monoclinic titanium orthosilicate [No. 3], -3.6% uniaxial strain along [010], other dimensions held by PBEsol+U (remark: doubtful) => mean electron mass 1.84 electron masses